DFT results

r²SCAN+rVV10 gives the band of the Si-C stretch of CH3 bonded to Si (mixed with the wag of SiH2 bonded to C and Ge; one mode per cell) at the reacting site after the step SiH3CH3(g) → SiH2CH3* + H* (at the two atoms of one dimer (bare Si and bare Ge)) on clean Si(001)-2×1 (2.4 nm² cell) (remark: the product may have lower forms) a mean length of the stretching bonds of 1.868 Å, a Cartesian force constant between the bond's two atoms (along the bond) of 14.5 eV/Å² and a share of the named motion in the band of 66 %.
DFT-PBEsol gives the band of the Si-O stretch of OH bonded to Hf and Si (mixed with the motion of the slab's own bonds; one mode per cell) at the reacting site after the step Hf-O-H* + SiCl4 → Hf-O-SiCl3* + HCl (earlier: HfCl4 binds at O-H and loses Cl as HCl, then H2O replaces the grafted group's Cl with OH, releasing HCl (three times)) on α-cristobalite SiO2(101) with a single-silanol density of 4.9 nm⁻² (1.6 nm² supercell) (remark: the product may have lower forms) a mean length of the stretching bonds of 1.683 Å.